{"formula": "AgAuIn2Te4", "sg": "P-42m", "xc": "r2SCAN+rVV10", "volume [Å³/atom]": 33.5}
{"formula": "YMoSe3", "sg": "C2/m", "xc": "r²SCAN", "density [g/cm³]": 6.36, "energy above competing phases [meV/atom]": 97, "cohesive energy [eV/atom]": 4.81}